First-principles data

## AuCuHgLa (Amm2, orthorhombic), superlattice, 1/1 stacking
WC results
density of states N(E) averaged over approximately EF ± 0.4 eV: 0.566 states/eV per atom

## ZrSeHI, sheet
vdW-DF-cx results
computed minimum direct band gap: 1.879 eV

## CoCuTi (Cmcm, orthorhombic)
DFT-PBEsol results
volume: 12.2 Å3/atom

## ZnSnTe2 (R-3m), 1 + 1 superlattice
DFT (LDA) results
volume: 25.5 Å3/atom

## BaFeO₆RuSr (R3̄m, rhombohedral), superlattice, 2/2 stacking
PET-OMat-S (machine-learned potential) results
bulk modulus: 146 GPa

## CaP₂Pb (I4̄2d, tetragonal)
DFT-PBEsol results
remark: doubtful: it relaxed to a cell whose proportions differ from the given one's by over 8%
formation energy per atom: -0.23 eV per atom

## CoCr₂Fe₄Ru (P4̄m2, tetragonal), superlattice, 1/1 stacking
DFT-r2SCAN results
remark: doubtful
computed bandgap energy: 0.00 eV

## Cu₄GeS₃Se₃Ti (Cm, monoclinic), superlattice, 1/1 stacking
SCAN results
remark: doubtful: it includes the strain energy of another functional's geometry
formation energy per atom: -0.56 eV per atom

## CdI2-type HfTe₂
DFT (LDA) results
second-order elastic constant C33: 65.86 GPa
second-order elastic constant C44: 25.24 GPa
isotropic Poisson ratio (VRH): 0.210

## Cu₂MgSr (P4/mmm, tetragonal)
PET-OMat-S (machine-learned potential) results
modulus of rigidity (Hill average): 22.87 GPa
Young's modulus (Voigt–Reuss–Hill average): 58.26 GPa
second-order elastic constant C11: 60.90 GPa
second-order elastic constant C12: 37.28 GPa
second-order elastic constant C13: 22.03 GPa
second-order elastic constant C33: 106.3 GPa

## C₂CsN₂Rb (Pc, monoclinic), superlattice, 2/2 stacking
DFT-r2SCAN results
volume: 23.6 Å3/atom

## PuSn2 (P6/mmm)
DFT-PBEsol results
crystal density: 10.75 g/cm3
⟨dNN⟩: 3.059 Å
cell parameter a: 5.234 Å
cell parameter along the c axis: 3.134 Å
mean Sn–neighbor distance (3 nearest neighbors): 3.022 Å

## GeSi₃ (I4̄2d, tetragonal)
DFT-PBEsol results
remark: doubtful
CBM effective mass: 0.26 m₀

## Bi₂InSr (P4/mmm, tetragonal)
DFT-PBEsol results
volume: 30.0 Å3/atom

## NiPd₂PtSi₂ (P4̄m2, tetragonal), superlattice, 1/1 stacking
N12 results
computed bandgap energy: 0.00 eV

## NbSe2 (P63mc)
r2SCAN+D3(BJ) results
density of states N(E) averaged over approximately EF ± 0.4 eV: 0.524 states/eV per atom